Compound  Space group  Case  Method  Remark  Formation enthalpy [eV]
In4As3Sb  P-4m2  neutral In vacancy (next to 2 As and 2 Sb), 32-atom cell, from the pure elements  SCAN  doubtful: it includes the strain energy of another functional's geometry  2.58
In4GaAs3Sb2  Cm  neutral As interstitial, 30-atom cell, from the pure elements  mBEEF  doubtful: it includes the strain energy of another functional's geometry  2.65
V6PtGa  Pm-3  neutral point defect v_Ga, 32-atom cell, chemical potentials of the pure elements  r2SCAN+D3(BJ)-ATM  -  4.21
Ba2MnReO6  I4/mmm  neutral Ba vacancy, 30-atom cell, from the pure elements  r2SCAN  doubtful: it includes the strain energy of another functional's geometry  5.13
BaPtIrGe2  I-4m2  neutral Ba vacancy, 25-atom cell, from the pure elements  SevenNet-l3i5 (machine-learned potential)  doubtful: it relaxed to a cell whose proportions differ from the given one's by over 8%  2.57
LaAg5  F-43m  neutral Ag vacancy (6-fold site), 24-atom cell, La-rich  r2SCAN  -  0.50
GeP  -  neutral point defect Ge_P in a sheet, 48-atom supercell, P-rich conditions  HSE06  doubtful: it includes the strain energy of another functional's geometry  1.66
Pt3SSe2Te3  Cm  neutral point defect V_Se (site 2 of 2), 27-atom cell, chemical potentials of the pure elements  HSE06  doubtful: it includes the strain energy of another functional's geometry  1.57
CdSnSiO5  C2/c  neutral Cd vacancy, 48-atom cell, from the pure elements  HSE06  -  6.04
Hf2ZrCo4Si4  Immm  neutral H interstitial, 33-atom cell, from the pure elements  HSE06  doubtful: it includes the strain energy of another functional's geometry  0.06
MgLaRh4  F-43m  neutral point defect Rh_Mg, 24-atom cell, chemical potentials of the pure elements  PBEsol  -  2.23
Ag6InSn  P-6m2  neutral point defect Sn_Ag (site 1 of 2), 24-atom cell, chemical potentials of the pure elements  MACE-MPA-0 (machine-learned potential)  -  0.40